Calculated properties

Q: What does HSE06 hybrid DFT give for a (100) film of HfPd2Au6 (about 12 Å thick (on the ordered crystal's own axes), with Hg for the outermost Au)?
A: The work function is 4.22 eV.